First-principles data

crystal, case, method, remark, specific resistance added to the clean boundary's [fΩ m²], specific resistance [fΩ m²], mean electron reflection probability [%], Landauer conductance per area [×10¹⁵ S/m²]
S at the (11-22)[1-100] symmetric tilt grain boundary in hcp Ru, "substituting for Ru, 1.06 solute atoms per nm²", LAK + Landauer transport, the same calculation in r2SCAN missed its lab check on pure metals' clean boundaries; may not be converged, 0.089, 0.482, 44.8, 0.9293
Cu at the Σ9 (114)[1-10] symmetric tilt grain boundary in bcc W, "substituting for W, 4.69 solute atoms per nm²", PBEsol + Landauer transport, the same calculation in r2SCAN missed its lab check on pure metals' clean boundaries; the functionals differ widely on the added resistance; may not be converged, 0.36, 1.58, 60.1, 0.3791
substitutional Ni on Si sites at the (131) twin boundary in C54 TiSi2, "1.37 solute atoms per nm², with a the shortest axis and c the longest", PBEsol + Landauer transport, the same calculation in r2SCAN missed its lab check on pure metals' clean boundaries; may not be converged, -0.070, 1.85, 53.5, 0.2898
Mg at the Σ13 (510)[001] symmetric tilt grain boundary in bcc Mo, "substituting for Mo, 1.32 solute atoms per nm²", PBEsol + Landauer transport, the same calculation in r2SCAN missed its lab check on pure metals' clean boundaries; may not be converged, 0.208, 0.768, 49.4, 0.6432
molybdenum at a Σ7 (321)[-111] symmetrical tilt grain boundary in face-centered cubic iridium, "dopant on Ir site, 3.62 dopant atoms/nm²", PBEsol + spin-orbit coupling + Landauer transport, the same calculation in r2SCAN missed its lab check on pure metals' clean boundaries; the solute hardly binds there; the solute's site lies off the boundary plane; may not be converged, 0.195, 0.938, 64.2, 0.6846
Co substituting for Al at the Σ5 (310)[001] symmetric tilt grain boundary in θ-CuAl2, solute concentration per unit boundary area: 1.1 nm⁻², PBEsol + Landauer transport, the same calculation in r2SCAN missed its lab check on pure metals' clean boundaries; may include another fault beside the boundary; may not be converged, 0.134, 0.581, 35.7, 0.6148
manganese at the Σ19 (331)[1-10] symmetric tilt grain boundary in fcc copper, "dopant on Cu site, 3.59 dopant atoms/nm²", LDA + Landauer transport, the same calculation in r2SCAN missed its lab check on pure metals' clean boundaries; what a magnetic solute adds depends strongly on the functional; may not be converged, 0.144, 0.390, 31.1, 0.7979